Calculated properties

- cubic Y2O3 (Ia-3), Ge on Y's site next to Hf on Y's site, charge -2, on the Y site with 6 O at 2.28 Å and the Y site with 6 O at 2.25 to 2.33 Å, atom: Ge with 2 O at 2.00 to 2.04 Å, part of the defect: r²SCAN ΔSCF (remark: such values missed their lab check) Ge 2p core-level binding energy shift relative to substitutional Ge on the Y site in charge state +1 -3.92 eV, initial-state contribution to the Ge 2p core-level shift relative to substitutional Ge on the Y site in charge state +1 -3.21 eV, final-state relaxation contribution to the Ge 2p BE shift (reference: Ge on the Y sublattice at charge +1) -0.71 eV